| crystal | symmetry | case | lab value | theory | remark | result |
|---|---|---|---|---|---|---|
| Zn<sub>2</sub>SiO<sub>4</sub>-IV | - | Cl in an interstitial position | - | DFT (r2SCAN) | with the framework broken | interstitial chlorine binding energy -2.99 eV |
| CdC6H9N9·3H2O | Cc | - | - | G0W0 with the Bethe-Salpeter equation (from r2SCAN) | - | calculated E<sub>g</sub>^opt (G0W0+BSE) 5.89 eV; lowest direct exciton energy (G0W0+BSE) 5.91 eV; calculated excitonic binding energy entering the optical bandgap 1.85 eV |
| Ti<sub>2</sub>TaC<sub>3</sub> (titanium tantalum carbide) | C2/c, monoclinic | - | - | DFT (r2SCAN) | - | calculated band gap E<sub>g</sub> 0.00 eV |
| Y4Si3 | I-43d | species: N2 O2 | - | DFT (r2SCAN) | - | negative of the reaction energy for N<sub>2</sub> uptake 6.97 eV per molecule; N<sub>2</sub> uptake by weight in the first reaction step 3.2 %; negative of the reaction energy for O<sub>2</sub> uptake 12.33 eV per molecule; O<sub>2</sub> uptake by weight in the first reaction step 5.5 % |
| α-GeTe | - | - | formation enthalpy = -7.8 kcal/mol (298 K) | HSEsol | - | heat of formation -0.06 eV per atom |
| IrCu<sub>8</sub>Ag<sub>16</sub>P<sub>7</sub>Se<sub>32</sub> | P1, triclinic | - | - | DFT (r2SCAN) | - | heat of formation -0.16 eV per atom |
| Mg<sub>7</sub>PbSb<sub>8</sub>F<sub>40</sub> | P1, triclinic | - | - | DFT (r2SCAN) | - | volume 14.2 Å^3/atom |
| Ba<sub>3</sub>O<sub>2</sub>Br | P-3m1, trigonal | - | - | DFT (r2SCAN) | - | magnetic moment per atom 0.00 Bohr magnetons per atom |
| langasite-type ZrGa<sub>5</sub>La<sub>3</sub>O<sub>14</sub> | - | - | - | r2SCAN+U, at the ground state's structure | - | estimated energy separation from the Ce³⁺ 5d state to the conduction band minimum 0.00 eV |
| Ca<sub>2</sub>FeTaO<sub>6</sub> (calcium iron tantalum oxide) | P2<sub>1</sub>/c, monoclinic | - | - | r2SCAN+U | - | D<sub>calc</sub> 5.86 g/cm³; signed distance to the hull of all other phases (positive above) -22 meV per atom |
| intermetallic TiRhZn | P-3m1, trigonal | - | - | DFT (r2SCAN) | - | D<sub>calc</sub> 8.43 g/cm³; signed distance to the hull of all other phases (positive above) 80 meV per atom; cohesive energy per atom 4.45 eV per atom; density of states at the Fermi level 0.39 per eV per atom |
| W<sub>2</sub>Fe<sub>3</sub>Si (tungsten iron silicide) | P6<sub>3</sub>/mmc, hexagonal | - | - | DFT (r2SCAN) | - | volume 12.6 Å^3/atom |
| BaY2O2 | I4/mmm | - | - | r2SCAN+rVV10 | - | shear modulus 19 GPa; Young modulus 48 GPa |
| Li2Cu3Zn | R-3m | (01-15) surface | - | DFT (r2SCAN) | - | vacuum work function 3.90 eV |
| intermetallic Zr<sub>4</sub>Co<sub>2</sub>Cd<sub>2</sub>In<sub>3</sub> | Pbam, orthorhombic | - | - | DFT (r2SCAN) | - | magnetic moment per atom 0.00 Bohr magnetons per atom |
| CrRh7Se36Cl24 | P1 | - | - | r2SCAN+rVV10 | the magnetic order is undecided | largest local moment 2.60 μB; saturation magnetic polarisation J<sub>s</sub> 0.02 T; energy of the lowest non-ferromagnetic order relative to the ferromagnetic state 0.0 meV per magnetic atom |